| formula | case | method | remark | result |
|---|---|---|---|---|
| amorphous InGaZnO_x (In/Ga/Zn molar ratio 2/1/2) | 28 In atoms, undefected host, quenched structure no. 6 | r²SCAN | not checked against measurements; a learned potential made the glass | average initial-state chemical shift in In 1s binding energy for the 4 sites that are 4-fold coordinated by oxygen, referenced to the mean over all indium sites 0.06 eV; average initial-state chemical shift in In 1s binding energy for the 13 sites that are 5-fold coordinated by oxygen, referenced to the mean over all indium sites 0.08 eV; average initial-state chemical shift in In 1s binding energy for the 11 sites that are 6-fold coordinated by oxygen, referenced to the mean over all indium sites -0.12 eV |
| amorphous ternary oxide containing indium and zinc in a mole ratio of 2 to 1 | 48 In atoms, undefected host, quenched structure no. 6 | r²SCAN | not checked against measurements; a learned potential made the glass | average initial-state chemical shift in In 1s binding energy for the 18 sites that are 5-fold coordinated by oxygen, referenced to the mean over all indium sites 0.03 eV; average initial-state chemical shift in In 1s binding energy for the 28 sites that are 6-fold coordinated by oxygen, referenced to the mean over all indium sites -0.03 eV |